Calculated properties

Task: estimate the HSE06 result for Tl$_{3}$Cs$_{2}$I$_{5}$ in C2/m, #12.
Answer: mean distance from I to its 2 nearest neighbours 3.481 Å